| Crystal | System | Method | Remark | Segregation energy from the ninth atomic layer to the top atomic layer (negative if favourable) [eV] | Segregation energy from the ninth atomic layer to the second atomic layer (negative if favourable) [eV] | Segregation energy from the ninth atomic layer to the third atomic layer (between the dimer rows) (negative if favourable) [eV] | Segregation energy from the ninth atomic layer to the third atomic layer (under a dimer row) (negative if favourable) [eV] | Segregation energy from the ninth atomic layer to the fourth atomic layer (between the dimer rows) (negative if favourable) [eV] | Segregation energy from the ninth atomic layer to the fourth atomic layer (under a dimer row) (negative if favourable) [eV] |
|---|---|---|---|---|---|---|---|---|---|
| 2×1-reconstructed silicon (001) surface passivated with hydrogen | neutral Pb atom on Si's site, 2.36 nm² cell | HSE06-D3(BJ)//r2SCAN+rVV10 | r2SCAN+rVV10 missed its lab check | -0.03 | -0.19 | -0.30 | 0.14 | -0.23 | 0.21 |
| Ge(001)-2x1:Cl | neutral C atom on Ge's site, 1.28 nm² cell | RPBE//r2SCAN+rVV10 | r2SCAN+rVV10 missed its lab check | 0.14 | -0.42 | 0.31 | -0.34 | 0.23 | -0.29 |